Calculated properties

C14H8N2Se3 [No. 29], under 4 GPa
functional: r2SCAN+D3(BJ)
me*: 2.33 m_0

Ti3S4Te2 [No. 12]
functional: r2SCAN+D3(BJ)
DOS near EF (about ±0.2 eV): 0.252 states/eV per atom